At the AM05 level, the (110) facet of HfTiCu (space group I4mm, no. 107) (10.7 Å film) (remark: doubtful: it includes the strain energy of another functional's geometry) shows a surface energy γ of 2.3 J/m².

According to SCAN+rVV10, the (010) facet of MgCu₂SiSSe₃ (space group Cm, no. 8) (11.9 Å film) (remark: doubtful: it includes the strain energy of another functional's geometry) has a surface energy γ of 0.7 J/m².

According to WC, the (110) facet of Sc₂RhZn (space group Fm3̄m, no. 225) (6.9 Å film) (remark: doubtful: it includes the strain energy of another functional's geometry) has a surface energy γ of 1.5 J/m².

At the GGA-PBEsol level, the (110) facet of Fe₈Ga (space group I4/mmm, no. 139) (11.9 Å film) shows a surface energy γ of 3.0 J/m².

According to PET-MAD-S 1.6 (machine-learned potential), the (110) surface of Mg5Ni (space group P4/mmm) (4.4 Å film) has a surface energy γ of 0.9 J/m².

At the GGA-PBEsol level, the (100) facet of Cd₄FeOSe₄ (space group I4̄, no. 82) (18.1 Å film) shows a surface energy γ of 0.6 J/m².

According to GGA-PBEsol, the (100) facet of Ni₂Cu (space group C2/c, no. 15) (9.5 Å film) has a surface energy γ of 2.5 J/m².

According to PET-OMat-S (machine-learned potential), the (100) facet of Rh₂CoSn (space group I4/mmm, no. 139) (4.0 Å film) has a surface energy γ of 1.6 J/m².

At the LDA level, the (100) facet of YAgS₂ (space group C2, no. 5) (10.0 Å film) (remark: doubtful: it includes the strain energy of another functional's geometry) shows a surface energy γ of 0.7 J/m².

According to GGA-PBEsol, the (110) facet of LaY₃Ag₂ (space group P4/mmm, no. 123) (5.1 Å film) has a surface energy γ of 1.0 J/m².

At the rMS-RPBEl level, the (110) surface of TiCrMnAl (space group F-43m) (8.4 Å film) (remark: doubtful: it includes the strain energy of another functional's geometry) shows a surface energy γ of 2.1 J/m².

At the r²SCAN level, the (110) facet of Ti₅WMn₄ (space group P4/mmm, no. 123) (6.3 Å film) (remark: doubtful) shows a surface energy γ of 1.9 J/m².

According to GGA-PBEsol, the (100) facet of In₄S₃Se₃ (space group C2, no. 5) (9.8 Å film) has a surface energy γ of 0.3 J/m².

According to r2SCAN+D3(BJ)-ATM+SOC, the (010) facet of Sc₃SiSe₂ (space group Immm, no. 71) (10.8 Å film) (remark: doubtful: it includes the strain energy of another functional's geometry) has a surface energy γ of 0.8 J/m².

According to SevenNet-0+D3(BJ) (machine-learned potential), the (110) facet of BaPdS₂ (space group Cmcm, no. 63) (11.3 Å film) has a surface energy γ of 0.5 J/m².

According to SevenNet-0 (machine-learned potential), the (101̄1) facet of AlB2-type titanium diboride (12.1 Å film) has a surface energy γ of 2.5 J/m².